Calculated properties

YOI/WTeSe heterobilayer by HSE06 with r2SCAN's spin-orbit shift => calculated band gap E_g of WTeSe 1.49 eV, calculated band gap E_g of YOI 4.44 eV
WSTe/PtS2 heterobilayer by HSE06 with r2SCAN's spin-orbit shift (remark: unreliable, as it has next to no gap) => calculated band gap E_g of PtS2 2.62 eV, calculated band gap E_g of WSTe 1.65 eV
PtTeSe/MoSTe heterobilayer by HSE06 with r2SCAN's spin-orbit shift (remark: unreliable, as it has next to no gap) => calculated band gap E_g of MoSTe 1.49 eV, calculated band gap E_g of PtTeSe 1.13 eV
YOI/GaGeTe heterobilayer by HSE06 with r2SCAN's spin-orbit shift => calculated band gap E_g of GaGeTe 1.58 eV, calculated band gap E_g of YOI 4.44 eV
HfSSe/MoSe2 heterobilayer by HSE06 with r2SCAN's spin-orbit shift => calculated band gap E_g of MoSe2 1.79 eV, calculated band gap E_g of HfSSe 1.41 eV
WTeS/BiTeBr heterobilayer by HSE06 with r2SCAN's spin-orbit shift => calculated band gap E_g of BiTeBr 1.41 eV, calculated band gap E_g of WTeS 1.65 eV
YOBr/PtSeS heterobilayer by HSE06 with r2SCAN's spin-orbit shift => calculated band gap E_g of PtSeS 2.11 eV, calculated band gap E_g of YOBr 5.89 eV
MgBr2/GeSe heterobilayer by HSE06 with r2SCAN's spin-orbit shift => calculated band gap E_g of GeSe 1.82 eV, calculated band gap E_g of MgBr2 5.90 eV